Computed values

trigonal CdO4Sn3 (P3m1), on the lattice of CdZn3O4 / DFT (PBEsol) / average nearest-neighbor distance: 2.080 Å / Sn-site bond length averaged over the 4 nearest neighbours: 2.119 Å
rhombohedral AgO3Ta (R-3c), -1.5% uniaxial strain along [0001] / hybrid DFT (HSE06) / calculated smallest valence-to-conduction band gap at the same k-point: 3.326 eV
HfGeO4 (P-4m2) / AM05 / calculated band-gap energy: 0.87 eV
In2GaAl3N6 (P3m1) / HSE03 / calculated band-gap energy: 3.07 eV
BiSb5Te9, nanosheet / LAK / electron affinity χ: 4.31 eV
hexagonal Pt5Th (P6/mmm), on the lattice of ThCo5 / DFT (PBEsol) / calculated band-gap energy: 0.00 eV; vs measured: unstrained Pt5Th (phase not stated): band gap 0 eV (a metal, no gap)
monoclinic ordered Ge1.5Si1.5N4 (Pm), -0.5% uniaxial strain along [001] / HSE06@PBE / calculated smallest valence-to-conduction band gap at the same k-point: 4.766 eV
InGaN2 (P-6m2) / DFT (PBEsol) / electronic DOS in a window of about ±0.2 eV centered on the Fermi energy: 0.024 states/eV per atom